Within DFT-r2SCAN, the (10-10) face of HoPdIn (space group P-62m) (HoPdIn termination above In and, on the other side, In termination above Pd) is found to have an average surface energy of the two slab faces of 1.34 J m⁻² and a mean tensile surface stress τ (in-plane average) of 1.1 N/m.

Li replacing Mg (LiMg) in Mg₂(BO₃)F (space group Pnma) (site 4c at 0.13 0.25 0.57) was studied in DFT-HSE06 (remark: further charges may be stable), where its (0/-1) thermodynamic transition level above the valence band edge equals 0.90 eV and its (0/-1) thermodynamic transition level below the conduction band edge equals 5.64 eV.

Cl replacing S (ClS) in Ag₃PS₄ (silver tetrathiophosphate) (space group Pmn2₁) (site 4b at 0.22 0.66 0.57, in the growth that favours it most) was studied in r²SCAN with HSE06 band edges (remark: further charges may be stable), where its ΔH_f (E_F = E_VBM + E_g/2) equals 1.09 eV.

Within DFT-r2SCAN, a neutral vacant Ca site (VCa) in CaCu₄P₂ (space group P4₂/mnm) (Ca-rich) is found to have a formation energy before relaxation of 3.52 eV and a total magnetic moment change ΔM of 0.0 μB.

Within DFT-r2SCAN, the (111) face of thortveitite-type magnesium pyroarsenate (O termination above O and Mg) is found to have a position of filled surface states above the valence band edge of 0.24 eV, a depth of empty surface states below the conduction band minimum of 0.38 eV and a tensile surface stress τ averaged over in-plane directions of 1.2 N/m.

Within r²SCAN+rVV10 with HSE06 band edges, Ge vacancy in Ge2SeS (space group P21/m) (site 2e at 0.11 0.25 0.37, in the growth that favours it most) is found to have an energy of formation for net charge +2 with the electron chemical potential at the VBM of 1.66 eV, an energy of formation for net charge 0 with the electron chemical potential at the VBM of 1.47 eV, an energy of formation for net charge -1 with the electron chemical potential at the VBM of 1.61 eV and an energy of formation for net charge -2 with the electron chemical potential at the VBM of 1.84 eV.

Within DFT-r2SCAN, a neutral V vacancy in VAs (space group Cmcm) (V-rich) is found to have an E_f of 2.30 eV.

Cl replacing O (ClO) in CrO₃ (chromium(VI) oxide) (space group Ama2) (site 4b at 0.25 0.28 0.13) was studied in DFT-HSE06, where its (+1/0) thermodynamic transition level above the valence band edge equals 1.42 eV and its (+1/0) thermodynamic transition level below the conduction band edge equals 2.00 eV.

Within r²SCAN+U, the (101) face of Ba₂InMoO₆ (space group I4/mmm) (half a layer of In termination above BaO₃, from the bulk band edges) is found to have an ionization potential of 3.86 eV.

The vacancy–Li complex (Va_{Hf}–Liᵢ) in monoclinic hafnium dioxide was studied in DFT-HSE06 (remark: the host may rearrange around v_Hf–Li_i(+1); the host may rearrange around v_Hf(0)), where its pair binding energy for Va_{Hf}⁰ + Liᵢ⁺¹ ⇌ (Va_{Hf}–Liᵢ)⁺¹ (energy released on pairing) equals 2.09 eV.

Within r²SCAN with HSE06 band edges, In on Cd's site in Cu2CdSnSe2S2 (space group Fmm2) is found to have a (+1/0) thermodynamic transition level above the valence band edge of 0.85 eV and a (+1/0) thermodynamic transition level below the conduction band edge of 0.01 eV.

Within DFT-HSE06, a random alloy of HfSe1.5S1.5 (space group P21/m) is found to have a bandgap calculated with spin–orbit coupling (SOC) of 1.53 eV, a computed direct gap E_g^dir of 1.69 eV and a computed bandgap bowing coefficient b of 0.30 eV.